First-principles data

| Compound | Symmetry | Case | Method | Remark | Step energy per unit length normalized to that of the step along [11̄1] | Isolated-step energy per unit length (extrapolated from terrace widths of 4.5 to 13.4 Å) [meV/Å] |
|---|---|---|---|---|---|---|
| W | Im-3m | step along [001] on the (110) surface, unreconstructed, one layer high | r²SCAN+rVV10 on rescaled PBEsol geometries | this method missed its lab check | 1.46 | 324.9 |